Computed values

compound & symmetry & case & functional & remark & result \\
\hline
layered hexagonal Al₀.₇₅Sc₀.₂₅N doped with 2.08 cat% In, held flat & - & stress-free, Al₃₅Sc₁₂InN₄₈ SQS supercell, one configuration & HSE06 on r²SCAN+rVV10 geometries & not checked against measurements & E − Ewz 123.1 meV per formula unit \\
wurtzite Zn₀.₆₇Mg₀.₃₃O doped with Li on 8.33% of cation sites and charge-compensated by vacancies on 4.17% of the O sites & - & stress-free, Zn₂₈Mg₁₆Li₄O₄₆ SQS supercell, one configuration & DFT-HSE06 & not checked against measurements & electromechanical coupling coefficient k_t² 13.1 % \\
β-Ga2O3 & C2/m & vacancy of O next to a vacancy of O, on the O site with 3 Ga neighbours at a mean 1.87 Å and the O site with 3 Ga neighbours at a mean 1.87 Å, net spin 1 μB at charge +1 and 0 μB at charge 0, in a metastable form at charge +1 & DFT-HSE06 & one charge is never the lowest (negative U); such values missed their lab check & relaxation energy in charge state +1, from the equilibrium geometry of charge state 0 1.16 eV; S (q = +1, from the q = 0 geometry) 38; effective vibrational energy ħΩ of the charge +1 state along the +1/0 configuration coordinate 25 meV; relaxation energy in charge state 0, from the equilibrium geometry of charge state +1 1.40 eV; S (q = 0, from the q = +1 geometry) 39; effective vibrational energy ħΩ of the charge 0 state along the +1/0 configuration coordinate 32 meV \\
dissociative electron attachment to gas-phase NbOCl₂ yielding Cl⁻ and NbOCl & - & - & ωB97M-V//ωB97X-D3(BJ) & not checked against measurements & thermodynamic energy threshold E_thr at 0 K 1.23 eV \\
Ge & - & phosphorus–vacancy complex (P_Ge–V_Ge), at the measured lattice, charge -1, atom: Ge with 1 P at 2.38 Å and 3 Ge at 2.45 to 2.48 Å, 2.4 Å from the defect & DFT-r2SCAN & the ground state's spin is unsure & ground-state Bader charge of Ge 0.16 e; Ge Bader charge variation ΔQ with respect to the perfect lattice 0.16 e \\
CH₃O* on Co/Si-terminated CoSi(100) & - & A = 1.17 nm² & r²SCAN+rVV10//rev-vdW-DF2 & not checked against measurements; the slab's lower magnetic state isn't used & integral formation energy per adsorbate at 2.6 nm⁻² coverage, vs. CH₄(g), H₂O(g) and H₂(g) 0.12 eV; integral formation energy per adsorbate at 5.1 nm⁻² coverage, vs. CH₄(g), H₂O(g) and H₂(g) 0.19 eV \\
organosilicate glass (SiCOH) with one methyl group to three Si (modelled as Si30C10O55H30) & - & one triplet O2 molecule, at one cell's bottleneck, centred 1.77 Å from the nearest atom of the undisturbed glass, closest contact O to H 2.37 Å, at the transition state & r²SCAN+rVV10 & the glass is a bond-switching model; the search can miss sites where the gas takes an electron or reacts & highest harmonic frequency of the guest (host atoms fixed) 1640 cm-1; 2nd highest harmonic frequency from the guest-only partial Hessian 200 cm-1; rigid-host harmonic frequency ω of guest mode 3 (in descending order of frequency) 160 cm-1; harmonic wavenumber ν̃ of the 4th highest guest mode in a rigid glass matrix 140 cm-1; harmonic wavenumber ν̃ of the 5th highest guest mode in a rigid glass matrix 80 cm-1 \\
monoclinic ZrO2 & P21/c & Te on O's site, on the O site with 4 Zr neighbours at a mean 2.21 Å, net spin 1 μB at charge +5 and 0 μB at charge +4, in a metastable form at charge +5 & DD-r²SCAN & it has rearranged away from the named sites; one charge is never the lowest (negative U); an unsure charge correction; such values missed their lab check & relaxation energy in charge state +5, from the equilibrium geometry of charge state +4 0.92 eV; S (q = +5, from the q = +4 geometry) 29; effective vibrational energy ħΩ of the charge +5 state along the +5/+4 configuration coordinate 25 meV; relaxation energy in charge state +4, from the equilibrium geometry of charge state +5 1.14 eV; S (q = +4, from the q = +5 geometry) 36; effective vibrational energy ħΩ of the charge +4 state along the +5/+4 configuration coordinate 26 meV \\
the reaction Nb(CH3)3* → Nb(CH3)2* + CH3* on Si-terminated NbSi2(10-12) & - & - & harmonic transition-state theory on r²SCAN+rVV10//rev-vdW-DF2 & the same calculation in rev-vdW-DF2 missed its lab check on barriers; a bond is so stretched that an adsorbate may be little more than its pieces; an earlier saddle may be higher; only an estimate, as no saddle converged & common logarithm of the rate constant of the back reaction in s⁻¹ per site, at 300 °C and unit coverages 4.0 \\
Si(100)-(2×1), with one H on each dimer atom, then modified (added HF: 0.8 per nm²) & - & recoil ejection of SiHF from the surface, kick along the outward normal to the group SiHF as a whole, which has 2 Si-Si bonds to the surface and whose Si lies 1.34 Å below the highest atom, 1.18 nm² cell at 0 K, one trajectory after a recoil of 6.135 eV & r²SCAN molecular dynamics & - & normal component of the SiHF kinetic energy after 11.8 fs 5.14 eV; normal component of the SiHF kinetic energy after 22.3 fs 3.66 eV; normal component of the SiHF kinetic energy after 37.3 fs 1.92 eV; normal component of the SiHF kinetic energy after 61.3 fs 0.60 eV; normal component of the SiHF kinetic energy after 106.3 fs 0.25 eV; normal component of the SiHF kinetic energy after 157.3 fs 0.22 eV \\
a-InGaZnO (In:Ga:Zn = 4:1:1) & - & 12 O atoms (those within 4 Å of the defect) at an O vacancy (charge 0; the missing O was bonded to 1 In and 2 Ga; nearest metals Ga at 1.4 Å, In at 1.9 Å, Ga at 2.0 Å, In at 3.5 Å and In at 3.6 Å) & DFT-r2SCAN & not checked against measurements; a learned potential made the glass & mean O 1s binding energy shift in the initial-state approximation, relative to the same atoms without the defect 0.05 eV \\
freestanding (011)-oriented HfO₂ thin film 7 cation layers thick, cut from the ferroelectric orthorhombic Pca2_1 phase & - & without surface passivation, polar axis along [001] & one-shot HSE06 on r²SCAN+rVV10 orbitals and geometries & this method missed its lab check; it may have no barrier to the lower form; only metastable; the k-mesh can miss a band edge & bulk-referenced IP on the positive side of the polarization 6.15 eV; IE from the bulk valence band edge (P⁻ face) 8.21 eV \\
5-atom tungsten nucleus on the clean distorted cubic TaN(100) surface & - & - & DFT-PBEsol & a soft, vacancy-free slab, unlike the real crystal; the same calculation in r2SCAN+rVV10 missed its lab check; reactions weren't searched for, so a lower one may exist & energy of a surface-bond-breaking form relative to the ground-state intact form -0.83 eV \\
a-InGaZnO (In:Ga:Zn = 10:1:1) & - & O atom (bonded to 4 In; 2.79 Å from the defect) at interstitial H (charge -1; as a hydroxyl; nearest metals In at 2.6 Å, In at 2.7 Å, In at 2.7 Å, In at 2.8 Å and In at 2.9 Å) & DFT-r2SCAN & not checked against measurements; a learned potential made the glass; it may ionize in a larger cell; metals trap two of the electrons, and in HSE06 such forms are almost never as stable as charge +1; without the cell's charged background, about 0.2 eV higher per unit of positive charge; with the core hole its sign may differ & initial-state O 1s core-level binding energy shift relative to the O average in the defect-free film -0.15 eV; initial-state O 1s core-level binding energy shift relative to the same atom in the defect-free structure -0.10 eV \\
gas-phase dissociative electron attachment e⁻ + Ru(acac)(CO) → Ru(acac)⁻ + CO & - & acac: acetylacetonato & PBE0-D3(BJ)//ωB97X-D3(BJ) & not checked against measurements & thermodynamic energy threshold E_thr at 0 K 1.97 eV \\
low-density a-InGaZnO₄ (ρ = 5.53 g/cm³) & - & In atom (bonded to 6 O; 3.14 Å from the defect) at interstitial H (charge +1; as a hydroxyl; nearest metals Zn at 2.4 Å, Ga at 2.6 Å, Ga at 2.6 Å, In at 3.1 Å and Zn at 3.2 Å) & DFT-r2SCAN & not checked against measurements; a learned potential made the glass; without the cell's charged background, about 0.2 eV higher per unit of positive charge; with the core hole its sign may differ & initial-state In 1s core-level binding energy shift relative to the In average in the defect-free film 0.24 eV; initial-state In 1s core-level binding energy shift relative to the same atom in the defect-free structure 0.04 eV \\